First-principles data

Ti₄N₃(100) surface [I4/mmm, no. 139], d_slab = 8.4 Å
functional: DFT (PBEsol)
calculated band gap: 0.00 eV

Sc₆CuTeSe [P6̄, no. 174]
functional: hybrid DFT (HSE06)
calculated band gap: 0.00 eV